Calculated properties

Task: estimate the WC result for AgAu2In (space group F-43m) (remark: doubtful: it includes the strain energy of another functional's geometry).
Answer: energy of formation -0.11 eV/atom

Task: estimate the PBE+U result for NaTi2V3O8 (space group Cm).
Answer: energy of formation -2.74 eV/atom

Q: What does DFT (PBEsol) give for WIn2B2 (space group Imm2)?
A: The energy of formation is 0.50 eV/atom.

Task: estimate the DFT (r2SCAN) result for HfZrTi2S8 (space group C222).
Answer: energy of formation -1.50 eV/atom

Task: estimate the PET-OMat-S (machine-learned potential) result for HfTi3Si4 (space group Pmc21).
Answer: energy of formation -0.77 eV/atom

Task: estimate the DFT-LDA result for Ag2Ga2SSe3 (space group P3m1) (remark: doubtful: it includes the strain energy of another functional's geometry).
Answer: energy of formation -0.08 eV/atom

Task: estimate the DFT (r2SCAN) result for SrPbTi2O6 (space group I-42m) (remark: doubtful: it includes the strain energy of another functional's geometry).
Answer: energy of formation -3.03 eV/atom

Q: What does DFT (PBE) give for Cs2PbGeCl6 (space group P4/mmm)?
A: The energy of formation is -1.46 eV/atom.

Task: estimate the DFT (r2SCAN) result for Pb7S4Se3 (space group R-3m) (29% unlike-species pairs, R-3m ordering) (remark: doubtful: it includes the strain energy of another functional's geometry).
Answer: energy of formation -0.67 eV/atom

Task: estimate the DFT (PBEsol) result for Ge11C (space group P3m1).
Answer: energy of formation 0.23 eV/atom

Q: What does PBE+D3(BJ) give for LaTeCl (space group P63mc)?
A: The energy of formation is -1.92 eV/atom.

Q: What does DFT (r2SCAN) give for PbSi11 (space group Cm) (remark: doubtful: it includes the strain energy of another functional's geometry)?
A: The energy of formation is 0.11 eV/atom.

Task: estimate the DFT (PBEsol) result for SnSi9 (space group R3m) (remark: doubtful: it includes the strain energy of another functional's geometry).
Answer: energy of formation 0.07 eV/atom

Task: estimate the DFT (r2SCAN) result for Sn8C7Ge (space group P3m1) (remark: doubtful: it includes the strain energy of another functional's geometry).
Answer: energy of formation 0.72 eV/atom

Q: What does DFT (PBEsol) give for Ni3CoN (space group R3m) (remark: doubtful: it includes the strain energy of another functional's geometry)?
A: The energy of formation is 0.20 eV/atom.

Task: estimate the DFT (PBEsol) result for ZnAg7 (space group Pmm2).
Answer: energy of formation -0.01 eV/atom

Task: estimate the DFT (PBE) result for HfWN2 (space group P-6m2).
Answer: energy of formation -0.73 eV/atom

Task: estimate the DFT (PBE) result for Mg2Hg2Se3Te (space group P3m1).
Answer: energy of formation -0.64 eV/atom

Q: What does MACE-MPA-0+D3(BJ) (machine-learned potential) give for Lu3NbO7 (space group Cmcm)?
A: The energy of formation is -3.55 eV/atom.

Task: estimate the PET-OMAD-S (machine-learned potential) result for Mo3SnS8 (space group P-6m2) (remark: doubtful: it includes the strain energy of another functional's geometry).
Answer: energy of formation -0.69 eV/atom

Task: estimate the DFT-LDA result for BAs (space group P63/mmc).
Answer: energy of formation 0.44 eV/atom

Q: What does DFT (PBEsol) give for BeZn3S3Se (space group P3m1)?
A: The energy of formation is -0.79 eV/atom.

Task: estimate the PBE+D3(BJ) result for Al4N3P (space group P3m1) (remark: doubtful: the cell may not be fully relaxed).
Answer: energy of formation -0.64 eV/atom

Task: estimate the SevenNet-0 (machine-learned potential) result for PtNiAl3 (space group P3m1).
Answer: energy of formation -0.81 eV/atom